Computed values

crystal, symmetry, functional, remark, mixing enthalpy with respect to I-4m2 BaAuAgGe2 and I-4m2 BaAuAgSn2 [meV atom⁻¹]
SnAg2Au2Ba2Ge3, "C2, No. 5", PET-OMat-S (machine-learned potential), doubtful: the cell and its end members may not have kept one structure, -1.828